| formula | case | theory | remark | result |
|---|---|---|---|---|
| Sb in place of Si at the interface of NiSi(001) on Si(001) | 1.12×10¹⁴ per cm² | HSE06 | the contact is strongly strained; a lone dopant may differ; an idealized interface; the same calculation in r2SCAN failed its lab check | energy with respect to the main interfacial site when replacing Si in the silicon interior 1.29 eV; ΔE (substituting for Si in Si atomic layer 3, relative to the main interface site) 0.43 eV; site energy when replacing a host atom in the second silicon atomic layer, with the main interface site taken as zero 0.00 eV; energy with respect to the main interfacial site when replacing Si in the first atomic layer of silicon 0.02 eV; energy at the Si site in bulk NiSi relative to the main interface site 1.60 eV |
| F-43m InSb(110) on Pnma YF3(111) | - | r2SCAN+rVV10 with HSE06 band edges | - | VBO (InSb − YF3) 5.91 eV; CBO (InSb − YF3) -4.32 eV |
| IrGa on 6H-SiC(000-1) | - | r²SCAN | - | γ_int 0.97 J m⁻² |
| LaAlO3(10−14) covered by TiN(001) | - | r2SCAN+rVV10 | - | interlayer distance at the interface 2.00 Å |